Simulation summary

- low-density amorphous InGaZnO4 (4.75 g/cm³), Ga atom (bonded to 4 O; 3.72 Å from the defect) at an O vacancy holding two H (charge 0; as two H on metals; the missing O was bonded to 2 In, 1 Ga and 1 Zn; nearest metals In at 2.0 Å, Ga at 2.3 Å, In at 2.5 Å, Zn at 2.5 Å and Zn at 3.4 Å): DFT (r2SCAN) (remark: not checked against measurements; a learned potential made the glass; with the core hole its sign may differ) initial-state Ga 1s binding energy relative to the average for gallium in the defect-free film 0.26 eV, initial-state Ga 1s core-level shift (CLS) from the same atom's binding energy in the pristine structure -0.15 eV
- a-Ga2O3, Ga atom (neighbours O at 1.87, 1.87 and 1.92 Å; H at 1.56 Å; nearest metal Ga at 2.85 Å; 1.56 Å from the defect) at an O vacancy holding one H (charge -1; as H on metal; the missing O was bonded to 3 Ga; nearest metals Ga at 1.5 Å, Ga at 1.7 Å, Ga at 2.2 Å, Ga at 2.9 Å and Ga at 3.4 Å): DFT (r2SCAN) (remark: not checked against measurements; a learned potential made the glass; metals trap two of the electrons, and in HSE06 such forms are almost never as stable as charge +1; includes a lasting rearrangement of the glass; without the cell's charged background, about 0.2 eV higher per unit of positive charge; with the core hole its sign may differ) initial-state Ga 1s binding energy relative to the average for gallium in the defect-free film -0.19 eV, initial-state Ga 1s core-level shift (CLS) from the same atom's binding energy in the pristine structure -0.08 eV